Simulation summary

compound & case & theory & remark & result \\
\hline
oxygen interstitial near the interface between orthorhombic HfO$_2$(100) and amorphous SiO$_2$ & 0.1 Å into the orthorhombic HfO2 from interface 1, bonded to 4 Hf at charge +1, bonded to 3 Hf at charge -2 & HISS & one site in one model; the defect moves or rebonds away from this site; its depth differs with its charge; the same calculation in HSE06 missed its lab check & defect charge transition energy (0/-2) above the valence band edge of orthorhombic HfO$_2$ 3.26 eV \\
interface-adjacent O vacancy for o-HfO$_2$(100) on a-Al$_2$O$_3$ & 0.1 Å into the orthorhombic HfO2 from interface 2, at a site bonded to 1 Al + 2 Hf & TASK & one site in one model; a metastable level in HSE06; the same calculation in HSE06 missed its lab check & defect charge transition energy (+2/+1) above the valence band edge of orthorhombic HfO$_2$ 4.24 eV; defect charge transition energy (+1/0) above the valence band edge of orthorhombic HfO$_2$ 3.29 eV; defect charge transition energy (0/-1) above the valence band edge of orthorhombic HfO$_2$ 5.26 eV \\